Task: estimate the DFT-PBEsol result for Co<sub>3</sub>RhRu<sub>4</sub> in Pmm2 ((001) biaxial strain, ε = -1%).
Answer: longest Co–neighbour distance in the first coordination sphere 2.660 angstrom and lattice strain perpendicular to the (001) planes 0.747 %

Q: What does Stillinger-Weber (force field) give for ordered Hg<sub>0.2</sub>Zn<sub>0.8</sub>Se<sub>0.8</sub>Te<sub>0.2</sub> in Imm2 ((001) biaxial strain, ε = +2.4%)?
A: The energy difference ΔE with respect to the unstrained lattice is 8.640 meV/atom and the half-trace of the in-plane stress tensor (compression negative) is 2.221 GPa.